Simulation summary

DD-PBE0 on HSE06 geometries predicts that P on Si's site next to a vacancy of C in 3C-SiC [F-43m] (3C polytype, charge 0, spin 1/2, about Cs symmetry, nucleus: Si with 4 C at 1.88 to 1.89 Å, 3.05 Å from the atom with the most spin, mean of 2 alike) has a net spin within the atom's Voronoi cell of 0.012 electrons.
r2SCAN molecular dynamics predicts that the recoil ejection of MoCl from the surface of monolayer of MoS2, then modified (S replaced by Cl: 2.9 per nm²) (kick along the outward normal to the group MoCl as a whole with ligands that it shared with its neighbours, which has 4 Mo-S, 1 Mo-Cl and 2 Cl-Mo bonds to the surface and whose Mo lies 1.90 Å below the highest atom, 1.40 nm² cell at 0 K, one trajectory after a recoil of 14.76 eV, the departing fragment being the kicked atoms with any ligands that hung on them, less any that have broken away) has a kinetic energy associated with the fragment's normal velocity at 12.87 fs of 11.80 eV, a kinetic energy associated with the fragment's normal velocity at 25.24 fs of 7.77 eV, a kinetic energy associated with the fragment's normal velocity at 40.58 fs of 5.53 eV, a kinetic energy associated with the fragment's normal velocity at 60.83 fs of 4.70 eV, a kinetic energy associated with the fragment's normal velocity at 78.66 fs of 4.25 eV and a kinetic energy associated with the fragment's normal velocity at 100.09 fs of 3.41 eV.
DFT-r2SCAN gives Bi on the N site in Nb4N3 [I4/mmm, No. 139] (lowest of the nonequivalent sites, elemental-reference or zero-vacancy-energy bounds for the rich limits, equilibrium with other compounds disregarded) (remark: not checked against measurements) a solution energy of Bi under Nb-rich conditions, relative to bulk Bi of 8.68 eV and a solution energy of Bi under N-rich conditions, relative to bulk Bi of 10.86 eV.
B3LYP-D4/C-PCM gives the second transition state in the aqueous cleavage of the Si-C bond of SiF3-CH2OH (a cluster model of a low-k film, as made or after a plasma) by water (3 further explicit waters, in pure water, associative path; at this point: Si-O forms, Si-C breaks and H transfer) a distance between the central Si and the leaving C of 2.081 Å, an unsigned wavenumber of the imaginary mode of 1271 cm-1, an incipient Si–O bond length of 3.066 Å and an angle between the forming bond and the leaving-group bond of 23 deg.
DFT-r2SCAN gives an Al vacancy near the interface of Si3N4 on polar Al0.25Ga0.75N surfaces (5.8 Å into the Al0.25Ga0.75N from interface 1, the metal face, (0001), of Al0.25Ga0.75N against Si3N4, at a site bonded to 4 N, Fermi level at the VBM of Al0.25Ga0.75N, against fcc Al) (remark: one site in one model; a broken-symmetry spin state; not checked against measurements) a formation energy, charge state +1 of 9.91 eV.
HSE06-D3(BJ)//r2SCAN+rVV10 predicts that the reaction O-SiH(NMe2)2* + MeOH → O-SiH(NMe2)(OMe)* + HNMe2 (co-reactant's ligand exchange; following O-H* + SiH(NMe2)3 → O-SiH(NMe2)2* + HNMe2; the grafted Si is bonded to one O of the surface) on (101)-oriented alpha-cristobalite SiO2 with a silanol number of 4.9 OH/nm2 (all single silanols) (A_cell = 1.63 nm²) (remark: r2SCAN+rVV10 missed its lab check on barriers) has an energy barrier relative to the adsorbed reactants of 0.97 eV, a barrier height measured from the separated reactants of 0.19 eV and a backward activation energy from the adsorbed product complex of 0.99 eV.
DFT-r2SCAN gives N on the O site neighboring P on the Si site in HfSiO4 [I41/amd, No. 141] (charge +1, Cs symmetry, atom: the defect's N, with 1 P, 2 Hf and 4 O as neighbours) a highest local vibrational mode (LVM) frequency with only this atom allowed to move of 922 cm-1, a second-highest vibrational wavenumber from the single-atom partial Hessian (all other atoms frozen) of 476 cm-1 and a lowest vibrational wavenumber from the single-atom partial Hessian (all other atoms frozen) of 373 cm-1.
PBE0-D3(BJ)/SMD//B3LYP-D4 predicts that the aqueous cleavage of the Si-H bond of Si(SiH3)(SnH3)(OH)-H (a cluster model of SiGeSn) by HF2⁻ (3 further explicit waters, etchant at 1 mol/L, associative path) (remark: this method missed its lab check; the change with temperature is unreliable) has a base-10 logarithm of the per-bond Eyring rate in s⁻¹ at 80 °C and an etchant concentration of 1 mol L⁻¹ of 2.0.
DFT-r2SCAN gives Re on the Al site in alpha-Al2O3 [R-3c, No. 167] (M_tot = 1 μ_B at q = +3, M_tot = 2 μ_B at q = +2) (remark: such values missed their lab check) an energy released on relaxing charge state +3 from the equilibrium geometry of charge state +2 to its own of 0.99 eV, a HR factor, q = +3, starting at the q = +2 geometry of 12, an effective phonon energy at charge +3, +3/+2 configuration coordinate of 68 meV, an energy released on relaxing charge state +2 from the equilibrium geometry of charge state +3 to its own of 1.06 eV, a HR factor, q = +2, starting at the q = +3 geometry of 14 and an effective phonon energy at charge +2, +3/+2 configuration coordinate of 67 meV.
LAK on r2SCAN geometries predicts that an O atom (bonded to 4 In; 3.00 Å from the defect) at an O vacancy with one H 2.5 Å away (charge -1; as H on metal; the missing O was bonded to 4 In; the metals nearest to the vacant site are In at 1.9 Å, In at 2.0 Å, In at 2.0 Å, In at 2.4 Å and In at 3.7 Å) in In-Ga-Zn oxide (amorphous, 4:1:1 metal atomic ratio) (remark: such values missed their lab check; a learned potential made the glass; the structure isn't a minimum in HSE06; it may ionize in a larger cell; metals trap two of the electrons, and in HSE06 such forms are almost never as stable as charge +1; includes a lasting rearrangement of the glass; the sign means little, as η is near 1) has a ¹⁷O quadrupole coupling constant (C_Q) of -2.10 MHz.
DFT-r2SCAN predicts that a Zn atom (bonded to 4 O; 3.81 Å from the defect) at an O vacancy holding two H (charge +2; as one H on metal and a hydroxyl; the missing O was bonded to 1 In, 1 Ga and 2 Zn; nearest metals Ga at 1.9 Å, Zn at 2.0 Å, In at 2.6 Å, Ga at 3.3 Å and Zn at 3.5 Å) in amorphous In-Ga-Zn oxide (In:Ga:Zn = 1:1:4) (remark: not checked against measurements; a learned potential made the glass; the structure isn't a minimum in HSE06; without the cell's charged background, about 0.2 eV higher per unit of positive charge; with the core hole its sign may differ) has an initial-state Zn 1s core-level shift (CLS) from the mean Zn binding energy in the defect-free film of -0.01 eV and an initial-state Zn 1s core-level shift (CLS) from the same atom's binding energy in the pristine structure of -0.04 eV.
transition-state theory with Eckart tunneling on ωB97M-V//ωB97X-D3(BJ) predicts that the gas-phase protolysis MoO(CH3O)3Cl + CH3OH → MoO(CH3O)4 + HCl (remark: this method missed its lab check on rates) has a log10 k_HPL at 100 °C (k in cm³/molecule/s) of -15.7, a log10 k_HPL at 200 °C (k in cm³/molecule/s) of -15.6, a log10 k_HPL at 300 °C (k in cm³/molecule/s) of -15.4 and a log10 k_HPL at 400 °C (k in cm³/molecule/s) of -15.3.
DFT-r2SCAN gives In at a substitutional site neighboring Sn at a substitutional site in Si-I (M_tot = 1 μ_B at q = 0, M_tot = 0 μ_B at q = -1) (remark: the pair isn't bound at some charges; this method missed its lab check) a (0/−1) CTL above the VBM of 0.22 eV and a (0/−1) CTL below the CBM of 0.55 eV.
DFT-HSE06 predicts that a Si atom (bonded to 4 O at 1.61 to 1.66 Å; bonded to the added O; 1.7 Å into the amorphous SiO2 from the interface) at interstitial O (charge -2; 0.4 Å into the amorphous SiO2 from the interface) in a stack of amorphous SiO2 capped with amorphous Al2O3 (remark: one small model of the interface; includes a wider rearrangement of the stack; atoms move off their sites; a lower structure may be missing) has a net charge on Si from ground-state IAO population analysis of 1.82 e.
DD-r2SCAN gives Ni on Si's site in Si2N2O [Cmc21] (net spin 5 μB at charge +1 and 4 μB at charge 0) (remark: the spin is unsure; such values missed their lab check) an energy released on relaxing charge state +1 from the equilibrium geometry of charge state 0 to its own of 0.92 eV, a HR factor, q = +1, starting at the q = 0 geometry of 17, an effective phonon energy at charge +1, +1/0 configuration coordinate of 45 meV, an energy released on relaxing charge state 0 from the equilibrium geometry of charge state +1 to its own of 1.09 eV, a HR factor, q = 0, starting at the q = +1 geometry of 18 and an effective phonon energy at charge 0, +1/0 configuration coordinate of 52 meV.
DFT-PBEsol predicts that RuO2 [P42/mnm, No. 136] (rutile-type structure, shear on (010) along [001], other stresses relaxed) (remark: past the peak, where the crystal may have given way; past the first instability in r2SCAN) has a true stress in shear at 26.7% strain of 24.8 GPa.